[r2SCAN+rVV10] t-phase ZrO2 (space group P42/nmc) with 6.25 cation% Al and 6.25 cation% Ta, in-plane lattice fixed to the polar phase's (001) plane at 0% biaxial strain, most stable orientation of this phase, one Zr28Al2Ta2O64 special quasirandom structure: d_mean(Al), bond length = 1.808 Å